Simulation summary

| Compound | Case | Functional | Remark | Result |
|---|---|---|---|---|
| solid LiMg(hmds)3 | molecular crystal, space group P-1, 2 formula units per primitive cell | rev-vdW-DF2 | this method missed its lab check on differences between like compounds; this functional's sublimation energies depend on the pseudopotentials | electronic sublimation energy (no vibrational corrections) 149.1 kJ/mol; ΔH_sub(298 K) estimated as ΔE_static − 2RT 144.1 kJ/mol; negative of the intermolecular lattice energy 164.3 kJ/mol; energy change upon gas-phase geometry optimization of a molecule extracted from the crystal -15.2 kJ/mol |
| solid Al2Co(acac)4(OiPr)4 | molecular crystal, space group C2/c, 2 formula units per primitive cell | r2SCAN-D4//rev-vdW-DF2 | the same calculation in rev-vdW-DF2 missed its lab check on differences between like compounds | electronic sublimation energy (no vibrational corrections) 170.6 kJ/mol; ΔH_sub(298 K) estimated as ΔE_static − 2RT 165.7 kJ/mol; DFT-D4 dispersion term in the electronic sublimation energy 126.4 kJ/mol |
| solid Y(C12H22NO2)3 (C12H22NO2 has SMILES CCC(C=C([O-])C(C)(C)C)=NCCOC) | molecular crystal, space group P21/c, 4 formula units per primitive cell, hypothetical packing copied from the Er analogue | r2SCAN+rVV10//rev-vdW-DF2 | the same calculation in rev-vdW-DF2 missed its lab check on differences between like compounds | electronic sublimation energy (no vibrational corrections) 200.4 kJ/mol; ΔH_sub(298 K) estimated as ΔE_static − 2RT 195.5 kJ/mol |
| sublimation 1/2 Mg2(C9H20NSi)4(s) → MgC18H40N2Si2(g) (C9H20NSi has SMILES C[Si](C)(C)[N-]C1CCCCC1) | molecular crystal, space group P-1, 1 formula unit per primitive cell | r2SCAN+rVV10//rev-vdW-DF2 | the same calculation in rev-vdW-DF2 missed its lab check on differences between like compounds | electronic sublimation energy (no vibrational corrections) 214.0 kJ/mol; heat of sublimation at 298 K 207.8 kJ/mol |
| solid Mn(C7H11)(CO)3 (C7H11 has SMILES C=C(C)[CH-]C(=C)C) | molecular crystal, space group P21/m, 2 formula units per primitive cell | r2SCAN+rVV10//rev-vdW-DF2 | the same calculation in rev-vdW-DF2 missed its lab check on differences between like compounds | electronic sublimation energy (no vibrational corrections) 97.5 kJ/mol; heat of sublimation at 298 K 92.5 kJ/mol |
| solid Sc(C5HMe4)3 (C5HMe4 has SMILES Cc1c(C)c(C)[cH-]c1C) | molecular crystal, space group R-3, 2 formula units per primitive cell, hypothetical packing copied from the Lu analogue | PBE0-D4//rev-vdW-DF2 | the same calculation in rev-vdW-DF2 missed its lab check on differences between like compounds | electronic sublimation energy (no vibrational corrections) 121.3 kJ/mol; heat of sublimation at 298 K 116.1 kJ/mol; DFT-D4 dispersion term in the electronic sublimation energy 144.2 kJ/mol |
| solid Ti(C12H21Si)2 (C12H21Si has SMILES Cc1c(C)c([Si](C)(C)C)[c-](C)c1C) | molecular crystal, space group Cmce, 2 formula units per primitive cell | r2SCAN+rVV10//rev-vdW-DF2 | the same calculation in rev-vdW-DF2 missed its lab check on differences between like compounds | electronic sublimation energy (no vibrational corrections) 125.4 kJ/mol; ΔH_sub(298 K) estimated as ΔE_static − 2RT 120.5 kJ/mol |
| solid Zn(C12H28NP2Te2)2 (C12H28NP2Te2 has SMILES CC(C)P(=[Te])(N=P([Te-])(C(C)C)C(C)C)C(C)C) | molecular crystal, space group P21/c, 4 formula units per primitive cell | r2SCAN+rVV10//rev-vdW-DF2 | the same calculation in rev-vdW-DF2 missed its lab check on differences between like compounds | electronic sublimation energy (no vibrational corrections) 226.6 kJ/mol; ΔH_sub(298 K) estimated as ΔE_static − 2RT 221.6 kJ/mol |
| solid La(C13H28N3)(C5H5)2 (C13H28N3 has SMILES CC(C)N=C([N-]C(C)C)N(C(C)C)C(C)C) | molecular crystal, space group P21/c, 4 formula units per primitive cell, hypothetical packing copied from the Y analogue | r2SCAN+rVV10//rev-vdW-DF2 | the same calculation in rev-vdW-DF2 missed its lab check on differences between like compounds | electronic sublimation energy (no vibrational corrections) 147.9 kJ/mol; ΔH_sub(298 K) estimated as ΔE_static − 2RT 143.0 kJ/mol |
| the sublimation 1/2 La2(C2H12B2N)6(s) → LaB6C6H36N3(g) (C2H12B2N has SMILES [BH3-][N+]([BH3-])(C)C) | molecular crystal, space group Pna21, 4 formula units per primitive cell, hypothetical packing copied from the Y analogue | rev-vdW-DF2 | this method missed its lab check on differences between like compounds; this functional's sublimation energies depend on the pseudopotentials | electronic sublimation energy (no vibrational corrections) 131.0 kJ/mol; ΔH_sub(298 K) estimated as ΔE_static − 2RT 126.0 kJ/mol |
| solid Ta(C5Me5)2H3 | molecular crystal, space group P21/c, 8 formula units per primitive cell | r2SCAN-D4//rev-vdW-DF2 | the same calculation in rev-vdW-DF2 missed its lab check on differences between like compounds | electronic sublimation energy (no vibrational corrections) 103.7 kJ/mol; ΔH_sub(298 K) estimated as ΔE_static − 2RT 98.7 kJ/mol; DFT-D4 dispersion term in the electronic sublimation energy 73.4 kJ/mol |
| direct conversion of solid Mn2(C8H20O4Sb)4 into Mn2(C8H20O4Sb)4 vapor | molecular crystal, space group P-1, 1 formula unit per primitive cell | r2SCAN+rVV10//rev-vdW-DF2 | the same calculation in rev-vdW-DF2 missed its lab check on differences between like compounds | electronic sublimation energy (no vibrational corrections) 273.1 kJ/mol; ΔH_sub(298 K) estimated as ΔE_static − 2RT 268.2 kJ/mol |
| the sublimation Zn(C4H7)2(s) → Zn(C4H7)2(g) (C4H7 has SMILES [CH-]=C(C)C) | chain structure, space group P21, 16 formula units per primitive cell | r2SCAN-D4//rev-vdW-DF2 | the same calculation in rev-vdW-DF2 missed its lab check on differences between like compounds | electronic sublimation energy (no vibrational corrections) 104.2 kJ/mol; ΔH_sub(298 K) estimated as ΔE_static − 2RT 99.2 kJ/mol; DFT-D4 dispersion term in the electronic sublimation energy 47.2 kJ/mol |
| solid Nb(hmds)(CH2tBu)2(C3H9NSi) (CH2tBu has SMILES CC(C)(C)[CH2-], C3H9NSi has SMILES C[Si](C)(C)[N-2]) | molecular crystal, space group P-1, 4 formula units per primitive cell, hypothetical packing copied from the Ta analogue | r2SCAN+rVV10//rev-vdW-DF2 | the same calculation in rev-vdW-DF2 missed its lab check on differences between like compounds | electronic sublimation energy (no vibrational corrections) 131.7 kJ/mol; ΔH_sub(298 K) estimated as ΔE_static − 2RT 126.7 kJ/mol |
| solid Eu(C2H12B2N)3(thf) (C2H12B2N has SMILES [BH3-][N+]([BH3-])(C)C) | molecular crystal, space group Pca21, 8 formula units per primitive cell, an ordered model of a disordered crystal | rev-vdW-DF2 | this method missed its lab check on differences between like compounds; this functional's sublimation energies depend on the pseudopotentials | electronic sublimation energy (no vibrational corrections) 142.3 kJ/mol; ΔH_sub(298 K) estimated as ΔE_static − 2RT 137.3 kJ/mol; negative of the intermolecular lattice energy 148.3 kJ/mol; energy change upon gas-phase geometry optimization of a molecule extracted from the crystal -6.0 kJ/mol |
| sublimation 1/2 Zn2(C6H14O2PSe2)4(s) → ZnC12H28O4P2Se4(g) (C6H14O2PSe2 has SMILES CC(C)OP(=[Se])([Se-])OC(C)C) | molecular crystal, space group C2/c, 2 formula units per primitive cell | r2SCAN+rVV10//rev-vdW-DF2 | the same calculation in rev-vdW-DF2 missed its lab check on differences between like compounds | electronic sublimation energy (no vibrational corrections) 151.3 kJ/mol; ΔH_sub(298 K) estimated as ΔE_static − 2RT 146.3 kJ/mol |